Simulation summary

Calculations on the V_As–H_i center in zincblende GaAs (spin state with total moment 0 μB for defect charge +2 and 1 μB for defect charge +1, metastable form of the defect at charge +1) with HSE (remark: one charge is never the lowest (negative U); one vibration describes it poorly; such values missed their lab check) yield a S (q = +2, from the q = +1 geometry) of 44, an energy of the effective phonon mode at charge +2, 1D configuration coordinate for the +2/+1 transition of 12 meV, a S (q = +1, from the q = +2 geometry) of 32, an energy of the effective phonon mode at charge +1, 1D configuration coordinate for the +2/+1 transition of 13 meV, a luminescence band width at 0 K for capture of an electron by the defect with charge +2 of 0.09 eV and a PL FWHM (0 K, hole capture, initial charge +1) of 0.18 eV.